Simulation summary

## KPdCrF6 (space group R3)
r2SCAN+U results
density: 3.86 g/cm³
energy above competing phases: 29 meV/atom

## YBiI6 (space group #149)
r2SCAN+D4 results
density: 5.01 g/cm³
energy above competing phases: 0 meV/atom

## LaBTe3 (space group #155)
rev-vdW-DF2 results
density: 4.88 g/cm³

## Rh2HfSn (space group #225)
r2SCAN meta-GGA results
density: 12.43 g/cm³
energy above competing phases: 36 meV/atom
cohesive energy: 5.93 eV/atom
states at Fermi level: 0.75 per eV per atom

## KTlPbBr4 (space group Imma)
r2SCAN meta-GGA results
density: 4.37 g/cm³
energy above competing phases: 53 meV/atom
cohesive energy: 2.85 eV/atom

## LiCaC2N (space group #12), NSP calculation
r2SCAN meta-GGA results
density: 2.28 g/cm³
cohesive energy: 5.29 eV/atom

## AlPO4 (space group P63)
r2SCAN meta-GGA results
density: 2.09 g/cm³
energy above competing phases: 13 meV/atom
cohesive energy: 5.90 eV/atom
experiment: AlPO4 (berlinite, hexagonal, P3121): density = 2.618 g/cm³ (X-ray)

## Ni2ScSbO6 (space group #146)
r2SCAN+U results
density: 5.81 g/cm³
energy above competing phases: -1 meV/atom

## MnNb2O6 (space group #146)
DFT (PBE) results
density: 4.83 g/cm³
cohesive energy: 6.43 eV/atom
experiment: MnNb2O6 (columbite, Pbcn): density = 5.316 g/cm³ (X-ray density)

## LaMnBiO (space group #129)
r2SCAN+rVV10 results
density: 7.86 g/cm³
energy above competing phases: -41 meV/atom
cohesive energy: 5.18 eV/atom

## Li2Ag2O3 (space group #119)
r2SCAN meta-GGA results
density: 5.59 g/cm³
states at Fermi level: 0.26 per eV per atom

## Ba2Cu4Th3S10 (space group Fmm2)
r2SCAN meta-GGA results
density: 6.20 g/cm³
energy above competing phases: 32 meV/atom
cohesive energy: 5.23 eV/atom